Calculated properties

r²SCAN run on Ru2Al3 (space group I4/mmm), Ta migration by the vacancy mechanism, starting from Ta on Ru's site and a vacancy of Ru, whose lowest pair has Ta moved to Al's site finished: Bader charge of Ta (at the transition state) = 0.35 e, magnetic moment of Ta (at the transition state) = 0 μB, relaxation volume (at the transition state) = 12.1 Å³, shortest Ta-Al distance (at the transition state) = 2.68 Å, shortest Ta-Ru distance (at the transition state) = 2.75 Å
r²SCAN on r²SCAN+rVV10 geometries run on clean Ta(110) surface, surface Ta atom (bonded to 10 Ta, and to N of the adsorbate; level with the adsorbate-free surface's top heavy atom; one of 2 alike) beside adsorbed atomic N, coverage = 0.81/nm2 finished: Bader charge of Ta (ground state) = 0.28 e, Bader charge of Ta (with the core hole, counting its charge) = -0.40 e
r²SCAN on r²SCAN+rVV10 geometries run on bare θ-TaN(0001), ending in Ta, surface Ta atom (bonded to 3 N, and to O of the adsorbate; level with the adsorbate-free surface's top heavy atom) beside reacted MeOH (split into CH3O (on Ta) and H (on Ta)), coverage = 1.12/nm2 (remark: the surface is metastable, as it has a lower form; other products may be lower) finished: Bader charge of Ta (ground state) = 1.06 e, Bader charge of Ta (with the core hole, counting its charge) = 0.45 e
r²SCAN run on cubic Ni₃Si (space group Pm-3m, no. 221), Ta diffusing interstitially finished: Bader charge of Ta (in the lowest state) = 1.40 e, magnetic moment of Ta (in the lowest state) = 0 μB, relaxation volume (in the lowest state) = 27.6 Å³, shortest Ta-Ni distance (in the lowest state) = 2.51 Å, shortest Ta-Si distance (in the lowest state) = 2.67 Å
r²SCAN run on orthorhombic TiSi (space group Pnma, no. 62), vacancy-mediated migration of Ta, replacing titanium, paired with a titanium vacancy, with b < c < a finished: Bader charge of Ta (in the lowest state) = 0.89 e, magnetic moment of Ta (in the lowest state) = 0 μB, relaxation volume (in the lowest state) = -1.9 Å³, shortest Ta-Si distance (in the lowest state) = 2.57 Å, shortest Ta-Ti distance (in the lowest state) = 3.20 Å